{"formula": "CrFeRh6 intermetallic", "sg": "#123", "xc": "r2SCAN", "reflectance at 450 nm [%]": 72, "reflectance at 550 nm [%]": 73, "reflectance at 633 nm [%]": 75, "reflectance at 650 nm [%]": 75}
{"formula": "Sr2PdGa10 intermetallic", "sg": "#139", "xc": "r2SCAN", "reflectance at 450 nm [%]": 58, "reflectance at 550 nm [%]": 58, "reflectance at 633 nm [%]": 58, "reflectance at 650 nm [%]": 57}
{"formula": "Ba2CuSbO6", "sg": "I4/mmm", "xc": "r2SCAN", "reflectance at 450 nm [%]": 6, "reflectance at 550 nm [%]": 33, "reflectance at 633 nm [%]": 33, "reflectance at 650 nm [%]": 32}
{"formula": "ordered Sn3AsTe0.5S1.5", "sg": "#12", "xc": "r2SCAN+rVV10", "reflectance at 450 nm [%]": 57, "reflectance at 550 nm [%]": 57, "reflectance at 633 nm [%]": 59, "reflectance at 650 nm [%]": 59}
{"formula": "tantalum molybdenum silicide Ta2MoSi2", "sg": "#127", "xc": "r2SCAN", "reflectance at 450 nm [%]": 48, "reflectance at 550 nm [%]": 50, "reflectance at 633 nm [%]": 53, "reflectance at 650 nm [%]": 53}
{"formula": "cobalt aluminum silicide Co3Al2Si", "sg": "#123", "xc": "r2SCAN", "reflectance at 450 nm [%]": 40, "reflectance at 550 nm [%]": 41, "reflectance at 633 nm [%]": 39, "reflectance at 650 nm [%]": 39}
{"formula": "Nb6Mo5Si", "sg": "Immm", "xc": "r2SCAN", "reflectance at 450 nm [%]": 57, "reflectance at 550 nm [%]": 61, "reflectance at 633 nm [%]": 62, "reflectance at 650 nm [%]": 62}
{"formula": "LaPd3Bi3 intermetallic", "sg": "#176", "xc": "r2SCAN+rVV10", "reflectance at 450 nm [%]": 46, "reflectance at 550 nm [%]": 46, "reflectance at 633 nm [%]": 53, "reflectance at 650 nm [%]": 53}
{"formula": "Y2RuSn2 intermetallic", "sg": "#72", "xc": "r2SCAN", "reflectance at 450 nm [%]": 43, "reflectance at 550 nm [%]": 46, "reflectance at 633 nm [%]": 47, "reflectance at 650 nm [%]": 48}
{"formula": "SrMg3Ag2 intermetallic", "sg": "#191", "xc": "r2SCAN", "reflectance at 450 nm [%]": 76, "reflectance at 550 nm [%]": 79, "reflectance at 633 nm [%]": 78, "reflectance at 650 nm [%]": 79}
{"formula": "Li6CdPb", "sg": "R-3m", "xc": "r2SCAN", "reflectance at 450 nm [%]": 28, "reflectance at 550 nm [%]": 62, "reflectance at 633 nm [%]": 73, "reflectance at 650 nm [%]": 75}
{"formula": "Sc3Ru3SiAs2", "sg": "P-62m", "xc": "r2SCAN", "reflectance at 450 nm [%]": 46, "reflectance at 550 nm [%]": 46, "reflectance at 633 nm [%]": 51, "reflectance at 650 nm [%]": 51}
{"formula": "HfNb5 intermetallic", "sg": "#65", "xc": "r2SCAN", "reflectance at 450 nm [%]": 52, "reflectance at 550 nm [%]": 51, "reflectance at 633 nm [%]": 57, "reflectance at 650 nm [%]": 59}
{"formula": "Rh4CuIn3 intermetallic", "sg": "#123", "xc": "r2SCAN", "reflectance at 450 nm [%]": 50, "reflectance at 550 nm [%]": 54, "reflectance at 633 nm [%]": 56, "reflectance at 650 nm [%]": 55}
{"formula": "Pd2VAl intermetallic", "sg": "#123", "xc": "r2SCAN", "reflectance at 450 nm [%]": 55, "reflectance at 550 nm [%]": 59, "reflectance at 633 nm [%]": 57, "reflectance at 650 nm [%]": 57}
{"formula": "strontium nickel arsenide SrNi4As2", "sg": "#166", "xc": "r2SCAN", "reflectance at 450 nm [%]": 46, "reflectance at 550 nm [%]": 47, "reflectance at 633 nm [%]": 56, "reflectance at 650 nm [%]": 57}
{"formula": "Y3Ni2Cu intermetallic", "sg": "#123", "xc": "r2SCAN", "reflectance at 450 nm [%]": 38, "reflectance at 550 nm [%]": 41, "reflectance at 633 nm [%]": 47, "reflectance at 650 nm [%]": 49}
{"formula": "Sc3Hf2Sb3", "sg": "P63/mcm", "xc": "r2SCAN", "reflectance at 450 nm [%]": 40, "reflectance at 550 nm [%]": 42, "reflectance at 633 nm [%]": 42, "reflectance at 650 nm [%]": 43}
{"formula": "Mo2CoPt intermetallic", "sg": "#47", "xc": "r2SCAN", "reflectance at 450 nm [%]": 62, "reflectance at 550 nm [%]": 65, "reflectance at 633 nm [%]": 65, "reflectance at 650 nm [%]": 65}
{"formula": "Y4Ir3", "sg": "R-3m", "xc": "r2SCAN", "reflectance at 450 nm [%]": 40, "reflectance at 550 nm [%]": 55, "reflectance at 633 nm [%]": 58, "reflectance at 650 nm [%]": 59}
{"formula": "bismuth plutonium oxide BiPuO4", "sg": "#141", "xc": "r2SCAN+U", "reflectance at 450 nm [%]": 19, "reflectance at 550 nm [%]": 18, "reflectance at 633 nm [%]": 14, "reflectance at 650 nm [%]": 14}
{"formula": "Ca3Al11 intermetallic", "sg": "#71", "xc": "r2SCAN", "reflectance at 450 nm [%]": 69, "reflectance at 550 nm [%]": 64, "reflectance at 633 nm [%]": 62, "reflectance at 650 nm [%]": 62}
{"formula": "zinc antimonide ZnSb", "sg": "#44", "xc": "r2SCAN+rVV10", "reflectance at 450 nm [%]": 39, "reflectance at 550 nm [%]": 42, "reflectance at 633 nm [%]": 50, "reflectance at 650 nm [%]": 51}
{"formula": "Sr3Pd7Cu2 intermetallic", "sg": "#166", "xc": "r2SCAN", "reflectance at 450 nm [%]": 52, "reflectance at 550 nm [%]": 58, "reflectance at 633 nm [%]": 58, "reflectance at 650 nm [%]": 58}